DFT results

InGaB2As4 (No. 38)
functional: PET-MAD-S 1.6 (machine-learned potential)
remark: without LO-TO splitting
highest zone-center phonon frequency: 602 cm-1

K3SeO4H (No. 215)
functional: PBEsol
remark: without LO-TO splitting
highest zone-center phonon frequency: 825 cm-1

Na6S2Se (I4/mmm)
functional: PBEsol+U
remark: without LO-TO splitting
highest zone-center phonon frequency: 256 cm-1

monoclinic Ag2CO3, (010)-plane biaxial strain: -1.5%
functional: r2SCAN
remark: without LO-TO splitting
highest zone-center phonon frequency: 1516 cm-1

SnGe3 (No. 166), +2% [11-20] uniaxial strain
functional: PBEsol
remark: without LO-TO splitting
highest zone-center phonon frequency: 263 cm-1

Pt6SiGe3 (C2/m), +1.6% uniaxial strain along [100], other dimensions held
functional: PET-OMAD-S (machine-learned potential)
remark: without LO-TO splitting
highest zone-center phonon frequency: 279 cm-1

alpha-ThSi2-type LaGe2
functional: HSE06
remark: without LO-TO splitting
highest zone-center phonon frequency: 218 cm-1

Ag2SeI4 (No. 87)
functional: r2SCAN
remark: without LO-TO splitting
highest zone-center phonon frequency: 137 cm-1

Ge3Si (Pmma), +3% biaxial strain in the (010) plane
functional: GFN1-xTB (tight binding)
remark: without LO-TO splitting
highest zone-center phonon frequency: 304 cm-1

TaInO2 (No. 166)
functional: HISS
remark: without LO-TO splitting
highest zone-center phonon frequency: 499 cm-1

CaCoRuGe2 (No. 119)
functional: HISS
remark: without LO-TO splitting
highest zone-center phonon frequency: 329 cm-1

Mg2SSe (No. 166), (0001)-plane biaxial strain: -1%
functional: PET-OMAD-S+D3(BJ) (machine-learned potential)
remark: without LO-TO splitting
highest zone-center phonon frequency: 357 cm-1

HfTa3P2 (I4mm)
functional: PBEsol
remark: without LO-TO splitting
highest zone-center phonon frequency: 384 cm-1

Mn (No. 166)
functional: HSE06
remark: without LO-TO splitting
highest zone-center phonon frequency: 277 cm-1

VPdNi (P-6m2)
functional: HISS
remark: without LO-TO splitting
highest zone-center phonon frequency: 259 cm-1

Ac2O3 (No. 164), P = 4 GPa
functional: PBEsol
remark: without LO-TO splitting
highest zone-center phonon frequency: 427 cm-1

TiInSeS (No. 160)
functional: MACE-MPA-0 (machine-learned potential)
remark: without LO-TO splitting
highest zone-center phonon frequency: 288 cm-1

Sr2TiAlO6 (No. 225)
functional: PET-OMAD-S (machine-learned potential)
remark: without LO-TO splitting
highest zone-center phonon frequency: 776 cm-1

InSn (No. 123), -1% [100] uniaxial strain
functional: r2SCAN
remark: doubtful: the k-mesh, or the interpolation on it, may be too coarse; without LO-TO splitting
highest zone-center phonon frequency: 82 cm-1

CTe2 (No. 205), P = 3 GPa
functional: rev-vdW-DF2
remark: doubtful: the differences between the cells may be largely numerical noise or rounding; without LO-TO splitting
highest zone-center phonon frequency: 1051 cm-1

CsRb2NbSe3Te (No. 8), +3% [010] uniaxial strain
functional: PBEsol
remark: without LO-TO splitting
highest zone-center phonon frequency: 317 cm-1

ScPdAs (No. 216)
functional: PBEsol
remark: without LO-TO splitting
highest zone-center phonon frequency: 234 cm-1

HfMo2SiC4 (No. 156)
functional: SevenNet-l3i5 (machine-learned potential)
remark: doubtful: it relaxed to a cell whose proportions differ from the given one's by over 8%; without LO-TO splitting
highest zone-center phonon frequency: 898 cm-1

VRh (No. 10)
functional: PET-OMat-S (machine-learned potential)
remark: without LO-TO splitting
highest zone-center phonon frequency: 281 cm-1